Computed values

## InGa4Sb5 [R3m], (11-20) surface, 6.6 Å film
RPBE results
electron affinity: 4.27 eV